First-principles data

unsupported (100) nanosheet comprising 6 cationic layers of antipolar Pbca-ZrO2, indexed on a 10.1 × 5.3 × 5.1 Å cell, with 4 H2O taken up on each face per 27 Å² cell / r2SCAN on r2SCAN+rVV10 geometries (remark: not checked against measurements) / energy relative to the bulk monoclinic (P21/c) phase and free H2O at 0 K -209.2 meV per cation / energy of the crystal that it was cut from relative to the bulk monoclinic (P21/c) phase 39.8 meV per cation